DFT (PBEsol) run on Cd4S3Te in C2/c finished: crystallographic density Dx = 6.453 g/cm³, ⟨dNN⟩ = 2.657 Å, length of lattice vector a = 7.881 Å, b-axis length = 15.78 Å, c = 6.804 Å, β angle of the conventional unit cell = 125.0 °
r2SCAN meta-GGA run on Au2CdSiS3Se in Cm, no. 8 finished: crystallographic density Dx = 6.378 g/cm³, ⟨dNN⟩ = 2.265 Å, length of lattice vector a = 8.182 Å, b-axis length = 7.918 Å, c = 6.986 Å, β angle of the conventional unit cell = 125.3 °
DFT (PBEsol) run on Hg4GeSTe4 in I4mm finished: crystallographic density Dx = 8.791 g/cm³, ⟨dNN⟩ = 2.767 Å, length of lattice vector a = 4.081 Å, c = 32.15 Å, average distance from the Hg site to its 6 nearest neighbors = 3.032 Å
r2SCAN meta-GGA run on Zr2CoPtCu2In2 in P-4m2 finished: crystallographic density Dx = 9.845 g/cm³, ⟨dNN⟩ = 2.770 Å, length of lattice vector a = 4.553 Å, c = 6.455 Å, average distance from the In site to its 14 nearest neighbors = 2.976 Å
HSE06+D3 run on C4H5I3O3 in P-1, no. 2, at 6 GPa finished: crystallographic density Dx = 4.306 g/cm³, ⟨dNN⟩ = 1.341 Å, mean first-shell distance at the I site = 2.130 Å
r2SCAN meta-GGA run on TiNi3 in P63/mmc, no. 194 finished: crystallographic density Dx = 8.143 g/cm³, ⟨dNN⟩ = 2.471 Å, length of lattice vector a = 5.056 Å, c = 4.126 Å, minimum pair distance r_min around Ni sites = 2.452 Å
r2SCAN meta-GGA run on Ag2Al3 in I4/mmm, no. 139 finished: crystallographic density Dx = 6.001 g/cm³, ⟨dNN⟩ = 2.842 Å, length of lattice vector a = 2.846 Å, c = 20.26 Å, average distance from the Ag site to its 12 nearest neighbors = 2.852 Å
DFT (PBEsol) run on Na2HfF6 in P-31m, no. 162 finished: crystallographic density Dx = 4.510 g/cm³, length of lattice vector a = 5.485 Å, c = 4.783 Å
r2SCAN+D3(BJ) run on W2NbS5Te in P3m1 finished: crystallographic density Dx = 7.099 g/cm³, ⟨dNN⟩ = 2.464 Å, length of lattice vector a = 3.281 Å, c = 18.78 Å, average distance from the Nb site to its 6 nearest neighbors = 2.459 Å
r2SCAN meta-GGA run on B3AlN2As2 in Pm, no. 6 finished: crystallographic density Dx = 4.480 g/cm³, ⟨dNN⟩ = 1.734 Å, length of lattice vector a = 5.167 Å, b-axis length = 3.136 Å, c = 5.428 Å, β angle of the conventional unit cell = 90.45 °
r2SCAN meta-GGA run on BaCrF6 in R-3m, no. 166, ferromagnetic (10-11) sheets with alternating magnetization finished: crystallographic density Dx = 4.554 g/cm³, ⟨dNN⟩ = 1.950 Å
DFT (PBEsol) run on Co2Sb3 in R-3c, no. 167 finished: crystallographic density Dx = 8.598 g/cm³, ⟨dNN⟩ = 2.489 Å, length of lattice vector a = 6.425 Å, c = 15.66 Å, average distance from the Co site to its 6 nearest neighbors = 2.518 Å